First-principles data

compound, case, method, remark, O 1s XPS binding energy shift (initial-state approximation) referenced to the mean of all O sites in the defect-free film [eV], initial-state ΔBE(O 1s) vs. the same atom without the defect [eV]
amorphous indium gallium zinc oxide with an atomic ratio of In:Ga:Zn = 4:1:1, "O atom (bonded to 1 In, 1 Ga and 1 Zn; 3.66 Å from the defect) at interstitial H (charge -1; as a hydroxyl; nearest metals In at 2.6 Å, In at 2.7 Å, In at 2.8 Å, Zn at 3.2 Å and In at 3.2 Å)", r²SCAN, "not checked against measurements; a learned potential made the glass; it may ionize in a larger cell; metals trap two of the electrons, and in HSE06 such forms are almost never as stable as charge +1; without the cell's charged background, about 0.2 eV higher per unit of positive charge; with the core hole its sign may differ", -0.10, -0.20
amorphous In-Ga oxide (In:Ga = 1:5), "O atom (bonded to 1 In and 2 Ga; to 3 Ga without the defect; 2.73 Å from the defect) at an O vacancy holding one H (charge +1; as H on metal; the missing O was bonded to 1 In and 2 Ga; nearest metals Ga at 1.8 Å, In at 2.3 Å, Ga at 3.0 Å, Ga at 3.6 Å and Ga at 3.7 Å)", r²SCAN, "not checked against measurements; a learned potential made the glass; includes a lasting rearrangement of the glass; without the cell's charged background, about 0.2 eV higher per unit of positive charge; with the core hole its sign may differ", 0.27, -0.13
amorphous indium gallium zinc oxide with an atomic ratio of In:Ga:Zn = 2:1:2, "O atom (bonded to 4 In; 3.75 Å from the defect) at an O vacancy (charge +2; the missing O was bonded to 1 In, 1 Ga and 1 Zn; nearest metals Zn at 2.7 Å, Zn at 2.7 Å, Ga at 2.8 Å, In at 3.1 Å and Ga at 3.6 Å)", r²SCAN, "not checked against measurements; a learned potential made the glass; includes a lasting rearrangement of the glass; without the cell's charged background, about 0.2 eV higher per unit of positive charge; with the core hole its sign may differ", 0.16, 0.21
amorphous indium gallium zinc oxide with an atomic ratio of In:Ga:Zn = 2:1:3, "O atom (bonded to 1 Ga and 4 Zn; 3.01 Å from the defect) at an O vacancy (charge 0; the missing O was bonded to 1 In, 1 Ga and 2 Zn; nearest metals Zn at 1.6 Å, Zn at 1.6 Å, In at 2.0 Å, Ga at 2.3 Å and Zn at 3.3 Å)", r²SCAN, not checked against measurements; a learned potential made the glass; with the core hole its sign may differ, -0.01, 0.13
amorphous In-Ga-Zn oxide (In:Ga:Zn = 10:1:1), "O atom (bonded to 3 In and 1 Zn; 2.58 Å from the defect) at an O vacancy with one H 2.1 Å away (charge -1; as H on metal; the missing O was bonded to 3 In and 1 Zn; the metals nearest to the vacant site are In at 1.6 Å, In at 1.8 Å, Zn at 2.4 Å, In at 2.8 Å and In at 3.5 Å)", r²SCAN, "not checked against measurements; a learned potential made the glass; it may ionize in a larger cell; metals trap two of the electrons, and in HSE06 such forms are almost never as stable as charge +1; without the cell's charged background, about 0.2 eV higher per unit of positive charge; with the core hole its sign may differ", -0.27, -0.06
amorphous In-Zn-O with In:Zn = 5:1, "O atom (bonded to 2 In and 1 Zn; 3.52 Å from the defect) at an O vacancy (charge +2; the missing O was bonded to 3 In and 1 Zn; nearest metals Zn at 1.3 Å, In at 2.3 Å, In at 2.4 Å, In at 2.9 Å and Zn at 3.2 Å)", r²SCAN, "not checked against measurements; a learned potential made the glass; includes a lasting rearrangement of the glass; without the cell's charged background, about 0.2 eV higher per unit of positive charge; with the core hole its sign may differ", -0.77, -0.28
amorphous In-Ga-O with In:Ga = 3:1, "O atom (bonded to 3 In and 1 Ga; 3.00 Å from the defect) at interstitial H (charge -1; as a hydroxyl; nearest metals In at 2.3 Å, In at 2.4 Å, In at 2.7 Å, In at 2.9 Å and In at 2.9 Å)", r²SCAN, "not checked against measurements; a learned potential made the glass; metals trap two of the electrons, and in HSE06 such forms are almost never as stable as charge +1; without the cell's charged background, about 0.2 eV higher per unit of positive charge; with the core hole its sign may differ", 0.00, -0.02
amorphous indium gallium zinc oxide with an atomic ratio of In:Ga:Zn = 1:2:1, "O atom (bonded to 3 Ga; 2.89 Å from the defect) at an O vacancy (charge 0; the missing O was bonded to 1 In and 2 Ga; nearest metals Ga at 1.4 Å, Ga at 1.5 Å, In at 3.3 Å, In at 3.4 Å and Ga at 3.5 Å)", r²SCAN, not checked against measurements; a learned potential made the glass; includes a lasting rearrangement of the glass; with the core hole its sign may differ, 0.36, 0.41
amorphous In-Ga-Zn oxide (In:Ga:Zn = 3:1:1), "O atom (bonded to 1 In and 3 Zn; 3.60 Å from the defect) at an O vacancy with one H 4.0 Å away (charge -1; as H on metal; the missing O was bonded to 2 In and 2 Zn; the metals nearest to the vacant site are Ga at 1.6 Å, In at 1.6 Å, Zn at 2.1 Å, Ga at 3.2 Å and Zn at 3.4 Å)", r²SCAN, "not checked against measurements; a learned potential made the glass; it may ionize in a larger cell; metals trap two of the electrons, and in HSE06 such forms are almost never as stable as charge +1; without the cell's charged background, about 0.2 eV higher per unit of positive charge; with the core hole its sign may differ", -0.09, -0.10
amorphous In2O3, "O atom (bonded to 3 In; 3.95 Å from the defect) at interstitial H (charge -1; as H on metal; nearest metals In at 1.9 Å, In at 2.0 Å, In at 2.8 Å, In at 3.0 Å and In at 3.3 Å)", r²SCAN, "not checked against measurements; a learned potential made the glass; usually not the lowest form at this charge; without the cell's charged background, about 0.2 eV higher per unit of positive charge; with the core hole its sign may differ", -0.52, -0.22
amorphous Ga-Zn oxide (Ga:Zn = 1:2), "O atom (bonded to 1 Ga and 2 Zn; 3.05 Å from the defect) at an O vacancy holding one H (charge +1; as H on metal; the missing O was bonded to 1 Ga and 2 Zn; nearest metals Ga at 1.8 Å, Zn at 1.9 Å, Zn at 2.6 Å, Zn at 3.4 Å and Ga at 3.4 Å)", r²SCAN, "not checked against measurements; a learned potential made the glass; without the cell's charged background, about 0.2 eV higher per unit of positive charge; with the core hole its sign may differ", 0.10, 0.13
amorphous indium gallium zinc oxide with an atomic ratio of In:Ga:Zn = 1:3:2, "O atom (bonded to 3 Ga; 2.63 Å from the defect) at an O vacancy holding one H (charge -1; as H on metal; the missing O was bonded to 2 Ga and 1 Zn; nearest metals Ga at 1.6 Å, Zn at 1.7 Å, Ga at 1.9 Å, Ga at 2.9 Å and Zn at 3.4 Å)", r²SCAN, "not checked against measurements; a learned potential made the glass; it may ionize in a larger cell; metals trap two of the electrons, and in HSE06 such forms are almost never as stable as charge +1; without the cell's charged background, about 0.2 eV higher per unit of positive charge; with the core hole its sign may differ", 0.21, -0.41